Task: estimate the r2SCAN result for La3LuO6 (space group P3m1, trigonal) (+1.2% uniaxial strain along [0001]).
Answer: calculated min. direct gap 4.366 eV

Task: estimate the r²SCAN+SOC result for Mg2Sn4S5Se (space group Pmm2, orthorhombic) (on the lattice of Mg2Pb4S5Se).
Answer: calculated min. direct gap 0.718 eV

Q: What does GLLB-SC give for aluminium telluride (space group Imm2, orthorhombic)?
A: The calculated min. direct gap is 2.222 eV.
When Al2Te3 (wurtzite, P63mc) is measured, the optical gap is 2.2 eV (300 K).

Q: What does HSE06 give for MgLaAgP2 (space group P3m1, trigonal)?
A: The calculated min. direct gap is 2.070 eV.

Q: What does HSE06 give for LiTlS (space group P3m1, trigonal) (+1.12% shear strain between [0001] and [1-100])?
A: The calculated min. direct gap is 2.597 eV.

Q: What does PBEsol give for FrNa2TaO4 (space group I-42m)?
A: The calculated min. direct gap is 3.359 eV.

Task: estimate the r2SCAN result for K2AgRhF6 (space group Fm-3m, cubic).
Answer: calculated min. direct gap 2.069 eV

Task: estimate the LDA (VWN) result for monoclinic ScOF (space group P21/c).
Answer: calculated min. direct gap 4.564 eV